Fe in Fm-3m, (001) surface, 6.8 Å film by PBEsol (remark: doubtful) -> surface energy σ 3.04 J/m² [measured: Fe (δ, Im-3m): mean surface energy 2.08 J/m² (polycrystal)]
monoclinic Ge3SSeTe in Cm, no. 8, Sb_{Se} center, substituted fraction x = 1/4 by PBE -> substitution energy 1.13 eV
Nb6AlSiC4 in P-6m2, neutral Nb vacancy (site 1 of 3), 48-atom cell by PBE -> mean outward relaxation of the nearest neighbours around the defect 0.003 Å, largest displacement of a host atom 0.104 Å
copper(II) oxide(101) in P4$_2$/mmc, no. 131, 10.1 Å film by PBE -> electron work function 5.60 eV [measured: CuO (C2/c): work function 5.34 eV (photoelectric threshold of semiconductor, surface possibly not fully clean)]
CoB in Pnma, (100) surface, 10.2 Å film by LDA -> electron work function 4.32 eV
carbon, substitutional P atom in a sheet, 1 in 32 by HSE06 -> ionization energy 4.77 eV
Cu$_3$Ni$_2$(001) in Immm, no. 71, 6.2 Å film by PBEsol (remark: doubtful) -> density of states within about 0.2 eV of the Fermi energy 1.047 states/eV per atom
AgAu in P$\bar{6}$m2, no. 187 by PBE -> lattice constant a 2.913 Å, lattice parameter c 4.857 Å, calculated density 14.18 g/cm³, nearest-neighbor distance averaged over all atoms 2.913 Å, minimum interatomic distance 2.913 Å
Ag$_2$Al$_2$Cu in Immm, no. 71 by EAM (force field) (remark: doubtful: it relaxed to a cell whose proportions differ from the given one's by over 8%; without LO-TO splitting) -> highest phonon wavenumber at q = 0 (without LO–TO splitting) 275 cm-1
HfSe$_3$SnTe in P3m1, no. 156 by rev-vdW-DF2 -> density of states within about 0.4 eV of the Fermi energy 0.152 states/eV per atom
GeP$_2$Pb in P3m1, no. 156 by r2SCAN+D3(BJ) -> volume per atom 27.2 A^3/atom
CaCuP(11$\bar{2}$0) in P6$_3$/mmc, no. 194, 6.1 Å film by PBE -> electron affinity 3.65 eV
C40 TaSi2 in P6222, (0001) surface, 10.9 Å film by PBEsol -> density of states within about 0.2 eV of the Fermi energy 0.710 states/eV per atom
Al$_3$As$_3$Ga$_2$Sb$_2$ in Cm, no. 8 by HSE06@PBE -> calculated band-gap energy 0.98 eV
AlCu$_3$In$_2$O$_6$ in C2/m, no. 12, neutral Cu vacancy (4-fold site), 36-atom cell, from the pure elements by PBEsol -> defect formation enthalpy ΔH$_f$ 1.14 eV
Na2ClF in P4/mmm, (110) surface, 10.6 Å film by PBE -> ionization energy 6.75 eV